Y2Ni2Sn, thin (010)-oriented layer, thickness of about 11 Å, with substitution of the outermost Ni by Pt by r²SCAN -> WF 3.92 eV
tetragonal ZrCoGe(001) surface (P4/nmm, No. 129), 12.8-Å-thick slab by PBEsol -> mean nearest-neighbour distance 2.508 Å, film thickness measured between the outermost atomic centers 10.14 Å, shortest interatomic distance 2.408 Å
Ta2Mo2Se5Te3 (P3m1), P substituting for Te (site 1 of 3), 1 in 9 by rVV10 -> density of states within about 0.4 eV of the Fermi energy 0.447 states/eV per atom, cell spin magnetic moment 0.000 μ_B, largest on-site spin moment 0.000 μ_B
rhombohedral CsK2Cu3Sb2 (R-3m, No. 166), Vac_Sb^0 center, calculated in a cell of 32 atoms by LDA (remark: doubtful) -> cell spin magnetic moment 0.000 μ_B, largest on-site spin moment 0.000 μ_B
monoclinic TaNb4Se2S2(001) surface (C2/m, No. 12), 20.8-Å-thick slab by HSE06 (remark: doubtful: it includes the strain energy of another functional's geometry) -> surface formation energy 0.79 J/m2
monoclinic Ga2SSe2 (Cm, No. 8) by r²SCAN -> unit-cell parameter a 6.750 Å, b-axis length 11.39 Å, length of lattice vector c 3.834 Å, density ρ 4.508 g/cc, mean nearest-neighbour distance 2.304 Å, mean separation ⟨d⟩ between gallium and its 4 closest neighbors 2.391 Å
orthorhombic SnPtO4(010) surface (Cmmm, No. 65), 6.6-Å-thick slab by HISS+SOC -> calculated VBM–CBM gap 1.89 eV
pyrite-type GeN2 (Pa-3, No. 205), Ga_Ge center, site fraction 1/8 by r²SCAN -> unit-cell parameter a 4.697 Å, average bond length at the dopant site (6 nearest neighbors) 2.055 Å, relative variation of the volume per atom 0.920 %
orthorhombic Ti3Co5 (Pbam, No. 55) by r2SCAN+rVV10 -> density of states within about 0.4 eV of the Fermi energy 0.682 states/eV per atom, near-EF spin polarization -6.52 %, largest on-site spin moment 1.523 μ_B
BaMnRhP2 (I-4m2), (100) surface, 3.9 Å film by HISS -> magnetic moment per atom 0.87 μ_B/atom
TiNiGe (P4/nmm) by r2SCAN+rVV10 -> density of states within about 0.4 eV of the Fermi energy 0.530 states/eV per atom
orthorhombic Ti3Ir (Immm, No. 71) by PBEsol -> bulk modulus 174 GPa